* Mg3Al2Se6 (R3): DFT (r2SCAN) shear modulus of elasticity 17 GPa, Young modulus 45 GPa
* K<sub>2</sub>Ni<sub>3</sub>F<sub>8</sub> (C2/m, #12): r²SCAN+U shear modulus of elasticity 18 GPa, Young modulus 49 GPa